Simulation summary

Formula	Case	Method	Remark	Binding energy (positive if bound) relative to interstitial H 4.1 Å into the amorphous Al2O3 (Fermi level at the VBM of amorphous InGa3Zn2O8) [eV]	Binding energy (positive if bound) relative to interstitial H 4.1 Å into the amorphous Al2O3 (Fermi level at mid-gap of amorphous InGa3Zn2O8) [eV]
defect complex of an oxygen vacancy and an added hydrogen atom near the a-Al2O3/a-InGa3Zn2O8 heterointerface	d_int = 1.2 Å (in a-Al2O3, from interface #1)	HSE	one site in one model; a nearby site is lower; a lower state of another sort isn't counted; includes a wider rearrangement of the stack; a lower structure may be missing; the passivant doesn't stay bonded at the defect; its depth differs with its charge; not checked against measurements	0.27	0.27